DFT results

HSE06 gives tetragonal AlIr2Mg (space group P4/mmm) a lowest optical phonon frequency at Γ (imaginary shown as negative) of 121.0 cm⁻¹.

PET-OMat-S (machine-learned potential) predicts that tetragonal Cu2KSbSe4 (space group I-42m) has a lowest optical phonon frequency at Γ (imaginary shown as negative) of 22.75 cm⁻¹.